Computed values

Crystal; Space group; Functional; Remark; E_form [eV/atom]
Fr2LuAgI6; Fm-3m; r2SCAN meta-GGA; -; -1.5
SrMgAg2; R-3m; MACE-MPA-0 (machine-learned potential); -; -0.3
RuGaGe; F-43m; HSE06 hybrid DFT; -; -0.1
GaAl3P3Sb; R3m; r2SCAN meta-GGA; -; -0.5
Ba3In2Zn; P4/mmm; PET-OMAD-S (machine-learned potential); -; -0.3
AuSnSb; P213; r2SCAN meta-GGA; -; -0.1
Sr2SeS2; C2/m; GGA-PBEsol; -; -1.7
Sr3Zn2O5; Immm; vdW-DF2; -; -2.7
CsScSeTe; R3m; GGA-PBEsol; -; -1.4
Au2AgBi3In2; C222; GGA-PBEsol; -; 0.1
Mg2TaAlB8; P6/mmm; r2SCAN meta-GGA; -; -0.3
Cd2Zn3S3Se2; Imm2; DFT-LDA; -; -0.7
Ir3ZnGa2; P4/mmm; HSE06 hybrid DFT; -; -0.6
LuInN2; I41/amd; GGA-PBEsol; -; -0.9
LaZn4Si3; P4/mmm; mBEEF; doubtful: it includes the strain energy of another functional's geometry; -0.2
SrBa2Br5Cl; Cm; GGA-PBEsol; -; -2.4